Computed values

Compound & Symmetry & Theory & Result \\
\hline
In$_2$O$_7$Rh$_2$ & #227 & r²SCAN & volume magnetization μ$_{0M}$ 0.19 T; spin polarization at E$_F$ -100 % \\
BInIr$_2$Ni & #123 & r²SCAN & ΔE$_f$ -0.2 eV atom⁻¹ \\
MnNbP & #62 & r²SCAN & average volume of niobium atoms by Bader partitioning 13.5 Å³; average volume of manganese atoms by Bader partitioning 10.7 Å³; average volume of phosphorus atoms by Bader partitioning 16.2 Å³ \\
K3AsO3S & R3c & r²SCAN & ΔE$_f$ -1.7 eV atom⁻¹ \\
TaV4Mo5 & P4/mmm & r²SCAN & unscreened plasma frequency 7.38 eV; root-mean-square Fermi velocity 7.01 ×10⁵ m/s; ρ$_0$ × λ 6.79 ×10⁻¹⁶ Ω m²; ω$_p$,min 6.84 eV; largest principal value of ω$_p$ 7.64 eV; ρλ product along the best axis 6.33 ×10⁻¹⁶ Ω m² \\
RhPt6Ag & P4/mmm & r²SCAN & EFG tensor eigenvalue V$_{zz}$ for Rh -1.57 ×10²¹ V/m²; asymmetry parameter of the electric field gradient at Rh 0.00; EFG tensor eigenvalue V$_{zz}$ for Ag 1.63 ×10²¹ V/m²; asymmetry parameter of the electric field gradient at Ag 0.00 \\
Pt$_2$ScZn$_2$ & #11 & r²SCAN & color coordinate L* 77; CIELAB a* 1; CIE b* 5; CIELAB chroma C* 6 \\
CrLiMnO$_4$ & #74 & r2SCAN+U & magnetic moment per atom 0.0 μ_B/atom \\